Simulation summary

intermetallic Ti3Fe2Cu [P4/mmm] by DFT-r2SCAN (remark: doubtful: two programs disagree under PBEsol) → refractive index at 589 nm 4.141, optical extinction coefficient at a wavelength of 193 nm 2.309
ordered In0.2Ga0.8Sb [Imm2] by GW (G₀W₀@r²SCAN) (remark: doubtful) → refractive index at 589 nm 4.647, optical extinction coefficient at a wavelength of 589 nm 0.744
In2AlAsSb2 [P1] by DFT-r2SCAN (remark: doubtful) → refractive index at 589 nm 4.250
intermetallic W2Ta5Mo [P4/mmm] by DFT-PBEsol (remark: doubtful) → refractive index at 589 nm 2.742
intermetallic W4Ta3Mo9 [Pm-3m] by DFT-r2SCAN (remark: doubtful) → refractive index at 589 nm 3.551
Pt2BiSbAs2 [P21] by DFT-r2SCAN (remark: doubtful) → refractive index at 589 nm 4.986
lithium rhodium selenide (LiRhSe2) [P-3m1] by SCAN (remark: doubtful: the k-mesh, or the interpolation on it, may be too coarse) → refractive index at 589 nm 4.026, optical extinction coefficient at a wavelength of 193 nm 1.748
C15 NbCo2 [Fd-3m], substitutional vanadium impurity at the cobalt site, site fraction 1/16 by DFT-PBEsol → refractive index at 589 nm 3.088, refractive index at 193 nm 0.980
Ca4GeTe5 [I4] by DFT-r2SCAN (remark: doubtful: two programs disagree under PBEsol) → refractive index at 589 nm 3.401